Computed values

Formula	Symmetry	Case	Functional	Theoretical E_g (direct) [eV]
Li2SrSe2	#164	(11-20) slab, 8.6 Å film	SG4	2.763
SbSeCl	#186	-	HSE06+D3	1.593